According to PBEsol, the neutral Pt vacancy in Al4PtIr3 (space group P4/mmm) (cell size N_atoms = 32) has an electronic density of states near the Fermi level (within about 0.4 eV) of 0.223 states/eV per atom.
Experiment gives TaSrNO2 (perovskite, I4/mcm) an optical gap of 2.1 eV (powder, from absorption onset wavelength, diffuse reflectance). At the MN12-SX level, TaSrNO2 (space group Pmc21) shows a calculated bandgap energy of 2.32 eV.
At the vdW-DF2 level, the neutral Ag vacancy in Cu2AgI4 (space group I-4) (35-atom supercell, referenced to the pure elements) (remark: doubtful: it includes the strain energy of another functional's geometry) shows a formation enthalpy of 0.42 eV.
According to SevenNet-0 (machine-learned potential), GaZr3O (space group Cmcm) has a mean atomic volume of 17.1 Å³ per atom.
At the r2SCAN+D3(BJ) level, vanadium on the Zr site (site 1 of 2) in Zr2Hf3Se6Te4 (space group P3m1) (sublattice concentration 1/6) shows an electronic density of states near the Fermi level (within about 0.4 eV) of 0.207 states/eV per atom, a spin polarization around the Fermi energy of 27.63 %, a net spin magnetisation per cell of 1.709 μB and a largest local magnetic moment (spin contribution) of 1.916 μB.
According to PBEsol, Nb on the Cu site in stannite-type CZTS (sublattice concentration 1/10) (remark: doubtful: the moment doesn't fit the electron count, so bands are partly filled on this k-mesh) has a calculated occupied-unoccupied gap of 0.000 eV.
According to r2SCAN+rVV10, a NiRu4(110) slab (space group Immm) (slab thickness = 8.6 Å) has a surface energy γ of 2.95 J m-2.
At the r²SCAN level, Cd substituting for In (site 1 of 3) in Au4In7Bi (space group P-43m) (1 in 14) shows an a-axis lattice constant of 6.637 Å, a mean dopant–neighbour distance over the 4 closest atoms of 2.917 Å and a relative variation of the volume per atom of -0.509 %.
At the r²SCAN level, MgCd2Hg4Te7 (space group P1) shows an a-axis lattice constant of 4.643 Å, a unit-cell parameter b of 10.34 Å and a lattice constant c of 11.35 Å.
According to r²SCAN, Sb on the Bi site (6-fold site) in Bi4Ba3Li4 (space group C2/m) (sublattice concentration 1/12) has an a-axis lattice constant of 9.357 Å, a unit-cell parameter b of 16.80 Å, a lattice constant c of 5.100 Å, a mean dopant–neighbour distance over the 6 closest atoms of 2.990 Å and a relative variation of the volume per atom of -0.422 %.
At the EAM (force field) level, Cu3Al2Mo (space group C2) (remark: doubtful: it relaxed to a cell whose proportions differ from the given one's by over 8%) shows a mean atomic volume of 14.6 Å³ per atom.
At the r²SCAN level, In on the Au site in BiAu2Sr2 (space group P4/mbm) (sublattice concentration 1/12) shows an a-axis lattice constant of 8.227 Å, a lattice constant c of 4.301 Å, an average distance from the dopant site to its nearest neighbor of 2.720 Å and a relative variation of the volume per atom of 1.521 %.
At the r²SCAN level, a silver aluminum sulfide(100) slab (space group Pna21) (slab thickness = 13.2 Å) shows a surface energy γ of 0.54 J m-2.
At the r²SCAN level, a neutral Ni-on-Al antisite defect in AlNi4U (space group F-43m) (cell size N_atoms = 24) shows an electronic density of states near the Fermi level (within about 0.4 eV) of 1.255 states/eV per atom.
Experiment gives InN (phase not stated) a band gap of 0.7 eV (typical value). At the B3LYP level, rock-salt InN (space group Fm-3m) shows a calculated largest spacing between adjacent energy levels near the Fermi level of 1.350 eV and a calculated occupied-unoccupied gap of 1.350 eV.
According to r2SCAN+rVV10, a neutral H interstitial in PdCu3 (space group P63/mmc) (24-atom cell) has an electronic density of states near the Fermi level (within about 0.4 eV) of 0.284 states/eV per atom.
At the MACE-MPA-0 (machine-learned potential) level, a neutral Co-on-Ge antisite defect in CoMnTiGe (space group F-43m) (32-atom supercell, referenced to the pure elements) shows a formation enthalpy of 1.24 eV.
At the LDA level, a Ge5Si(010) slab (space group P21/m) (H-terminated 8.0 Å slab) shows an E_vac − E_VBM of 4.58 eV.
According to r²SCAN, a RbGeSbBr6(11-20) slab (space group P312) (slab thickness = 10.8 Å) has an electron affinity of 3.96 eV.
At the HSE06 level, ZnNi2Co (space group R-3m) shows a calculated bandgap energy of 0.00 eV.
At the r²SCAN level, ZnCu4Ca2Si3 (space group P-4m2) shows an electronic density of states near the Fermi level (within about 0.4 eV) of 0.373 states/eV per atom.
At the HSE06 level, Fe on the Rh site in Cu4RhTa (space group F-43m) (sublattice concentration 1/4) (remark: doubtful: it includes the strain energy of another functional's geometry) shows an energy of substitution of 2.02 eV.
At the r²SCAN level, a neutral Sn-on-Nb antisite in NbNiSn (space group P63/mmc) (36-atom cell, from the pure elements) shows a formation enthalpy of 1.03 eV.
According to optB88-vdW, the neutral N vacancy (site 2 of 3) in Zr7CN6 (space group C2/m) (42-atom supercell, referenced to the pure elements) (remark: doubtful: it includes the strain energy of another functional's geometry) has a formation enthalpy of 3.92 eV.